Calculated properties

[r²SCAN+rVV10 with HSE06 band edges] Hg3BeTe4 (I-42m), Te vacancy, in the growth that favours it most (remark: further charges may be stable): formation energy ΔE_f with the Fermi level at the center of the bandgap = 1.18 eV
[r2SCAN] LaCuxAl1−xO3 (x = 0.5) (No. 167), statistically disordered mixed crystal: heat of mixing = 25.2 meV per atom, ΔH_mix/[x(1 − x)] = 0.504 eV per shared site, net spin magnetic moment per atom = 0.00 μB per atom, calculated density = 6.86 g/cm3, deviation from Vegard's law, (V − V_Vegard)/V_Vegard = 0.4 %
[RPA+ on HSE06's orbitals] germanium oxide, palladium diffusing interstitially, α-quartz, 2+ charge state (remark: this method missed its lab check): diffusion barrier along [0 0 1] = 0.90 eV
[r²SCAN with HSE06 band edges] beta-boric oxide (No. 36), beryllium replacing boron, optimal growth conditions for forming the defect: ΔE_f(q = 0) with the Fermi energy at the VBM = 2.14 eV, ΔE_f(q = -1) with the Fermi energy at the VBM = 3.84 eV
[HSE06] discandium trisulfide (No. 12), zirconium replacing scandium, Wyckoff position 4g (0, 0.33, 0): (+/0) charge transition level above the VBM = 1.90 eV, (+/0) charge transition level below the CBM = 0.01 eV
[r2SCAN] Co3Ni7(5 1 0) surface (No. 12), top layer Co3Ni7, then Co3Ni7: electron work function = 4.94 eV
[HSE06] TlFe2S2(0 4 1) surface (No. 63), top layer Tl, then S, from the bulk band edges: ionisation energy = 4.29 eV
[r²SCAN+U] quadruple perovskite LaMn7O12 (No. 12): nearest-neighbour bond length d(Mn–O) = 1.94 Å, nearest-neighbour bond length d(La–O) = 2.63 Å
[HSE06] monoclinic hafnium dioxide (No. 14), lanthanum replacing hafnium paired with scandium replacing hafnium (remark: the host may rearrange around La_Hf–Sc_Hf(0)): association energy (positive if bound) for (La_Hf-Sc_Hf) (q = 0) from La_Hf (q = 0) + Sc_Hf (q = 0) = 1.26 eV
[HSE06] spinel Y2MgS4 (Fd-3m), Ho on Y's site (remark: 4f levels left out): (2+/0) charge transition level above the VBM = 0.01 eV, (2+/0) charge transition level below the CBM = 2.78 eV
[PBE0] monoclinic zirconium oxide (No. 14), carbon replacing oxygen (remark: the host may rearrange around C_O(+4)): metastable (5+/4+) charge transition level above the VBM = 2.28 eV
[r²SCAN with HSE06 band edges] dicalcium germanide (No. 225), germanium self-interstitial, optimal growth conditions for forming the defect (remark: further charges may be stable): ΔE_f(q = +2) with the Fermi energy at the VBM = 0.11 eV, ΔE_f(q = +1) with the Fermi energy at the VBM = 0.72 eV, ΔE_f(q = 0) with the Fermi energy at the VBM = 1.59 eV